Computed values

According to PET-OMat-S (machine-learned potential), Co4Ni2Al9 (space group R3) has a transverse speed of sound in a polycrystal of 3.962 km/s and an elastic Debye temperature of 548.0 K.
At the DFT (PBEsol) level, the (001) RbSe2Ti surface (space group C2/c, monoclinic) (thickness t = 11.0 Å) shows a surface energy of 0.66 J/m².
At the DFT (r2SCAN) level, the (110) Ba3Ca2Sr surface (space group P4/mmm, tetragonal) (thickness t = 9.9 Å) shows a theoretical band gap of 0.00 eV.
According to hybrid DFT (HSE06), Al2CaIn2SrTe8 (space group P422, tetragonal) has a volume of 34.5 Å³ per atom.
According to DFT (PBEsol), O8PbSn5 (space group P2/m, monoclinic) has an energy of mixing from Pb3O4 and Sn3O4 in the Pbam structure of 107.3 meV/atom.
At the DFT (PBEsol) level, HfZr2C3 (space group P-3m1) shows a density of states within about 0.2 eV of the Fermi level of 0.149 states/eV per atom.
At the N12 level, Al10Mn3 (space group P6_3/mmc, hexagonal) (remark: doubtful: it includes the strain energy of another functional's geometry) shows an energy of formation of -0.29 eV per atom.
According to DFT (PBEsol), selenium-site sulfur (SSe) in Pd3Se2Tl2 (space group R-3m, rhombohedral) (1 in every 8 substituted) has a density of states within about 0.4 eV of the Fermi level of 0.506 states/eV per atom.
According to r2SCAN+D3(BJ), a sheet of ScCl (space group R-3m) (2 layers) has a work function of 4.43 eV.
According to DFT (PBEsol), silver-site cadmium (CdAg) (5-fold site) in Ag3BaSn (space group I4mm, tetragonal) (1 in every 15 substituted) has a substitution energy of -0.30 eV.
According to DFT (PBEsol), Ta substituting for Nb (site 1 of 5) in TiNb10 (space group C2/m) (1 in 30) has a density of states within about 0.4 eV of the Fermi level of 1.439 states/eV per atom.
At the hybrid DFT (HSE06) level, a neutral Sr vacancy in Sr2Au7Zn (space group P-4m2) (30-atom cell, from the pure elements) (remark: doubtful: it includes the strain energy of another functional's geometry) shows a defect formation energy of 3.32 eV.
According to MACE-MPA-0 (machine-learned potential), TiW2CrN2 (space group P4mm) has a shear modulus (Hill average) of 107.7 GPa, a Young's modulus (Hill average) of 286.6 GPa, an elastic constant C11 of 427.4 GPa, an elastic constant C12 of 266.2 GPa, an elastic constant C13 of 181.0 GPa and an elastic constant C33 of 429.4 GPa.
According to hybrid DFT (HSE06), the (11-20) surface of Ta4AuC2As (space group P-6m2) (8.1 Å film) has a theoretical band gap of 0.00 eV.
According to HSE06+D3, BiSb5Se9 (space group P31m, trigonal) has a density of 6.030 g/cm³, a mean distance to the nearest neighbour of 2.804 Å, a lattice constant a of 6.973 Å, a lattice constant c of 9.997 Å, a mean distance from Bi to its 6 nearest neighbours of 2.940 Å and a mean distance from Sb to its 6 nearest neighbours of 2.878 Å.
At the hybrid DFT (HSE06) level, MgPdPtZr (space group F-43m, cubic) shows a density of states within about 0.2 eV of the Fermi level of 0.498 states/eV per atom and a mean Fermi velocity of 6.408 10⁵ m/s.
At the r2SCAN+D3(BJ) level, a neutral Sb vacancy in Bi2Sb2SeTe5 (space group C2/m) (40-atom cell) (remark: doubtful) shows a net spin moment of the cell of 0.214 μB and a largest spin moment on one atom of 0.024 μB.
At the DFT (r2SCAN) level, the (010) CoN3Ra surface (space group C2/m, monoclinic) (thickness t = 6.7 Å) shows a surface energy of 0.48 J/m².
According to PBEsol+SOC, GeIrPr (space group Pnma, orthorhombic) has a net moment of 0.67 μB per atom.
At the hybrid DFT (HSE06) level, Sn substituting for In (site 3 of 3) in In7GaAs8 (space group I-4m2) (1 in 14) (remark: doubtful: it includes the strain energy of another functional's geometry) shows a substitution energy of 1.06 eV.
According to DFT (PBEsol), the (010) C2La2O surface (space group C2/c, monoclinic) (thickness t = 6.4 Å) has a density of states within about 0.2 eV of the Fermi level of 0.511 states/eV per atom.
According to mBEEF, a two-dimensional structure of Hf3Se10Zr2 has an electron affinity of 5.20 eV.
According to DFT (r2SCAN), a neutral gallium vacancy (VGa) (next to 1 Ga and 2 Si) in Ba3Ga4Si2 (space group C2/m, monoclinic) (27 atoms/cell) has a mean outward shift of the defect site's first shell of neighbours of 0.099 Å and a largest shift of a host atom of 0.274 Å.
At the HISS level, the (10-10) Fe3SiY2 surface (space group P6_3/mmc, hexagonal) (thickness t = 13.2 Å) shows a density of states within about 0.2 eV of the Fermi level of 0.298 states/eV per atom and a spin polarisation near the Fermi level of 8.51 %.